Formula; Case; Theory; Remark; Initial-state component of the Zr 3d5/2 binding energy shift with respect to the substrate line [eV]
hydroxylated m-ZrO2(-111) slab with 4.5 bridge-bonded OH per nm² of surface; "surface Zr atom (bonded to 6 O, and to N of the adsorbate; 1.5 Å below the adsorbate-free surface's top heavy atom; one of 2 alike) beside intact adsorbed HfCp(NMe2)3, 0.75 nm⁻² coverage"; r2SCAN ΔSCF on r2SCAN+rVV10 geometries; "its lab check passed, but had no case like this; partly dissociated, with a bond stretched by over 18%; at best metastable, as a reacted form is lower; a bond of the surface opens; less sure for a transition metal in a compound"; 0.01